DFT results

Calculations on one impact of a neutral 25 eV Xe atom on clean Si(100)-p(2×2) asymmetric-dimer surface after addition of 10.2 Cl/nm² (incident along the surface normal, aim point 0.1 Å from the topmost Si, trajectory 1.85 Å from Cl (1.0 Å above the top) and 0.10 Å from a top Si, T = 0 K) with RPBE on r2SCAN geometries (remark: not checked against measurements; one trajectory, not a mean) yield a permanent energy change of the relaxed substrate and any sputtered or scattered species at rest, referenced to the unbombarded substrate and free projectile of 3.65 eV.
Calculations on one impact of a neutral 50 eV Ar atom on amorphous SiO$_{2}$ with 1.4 free OH groups per nm² (off-normal angle 75°, line of incidence missing O at 0.7 Å below the top by 1.09 Å and Si at 1.7 Å below the top by 0.87 Å, substrate at 0 K) with PBEsol on r2SCAN geometries (remark: not checked against measurements; one trajectory, not a mean; a learned potential made the glass) yield a permanent energy change of the relaxed substrate and any sputtered or scattered species at rest, referenced to the unbombarded substrate and free projectile of 2.14 eV.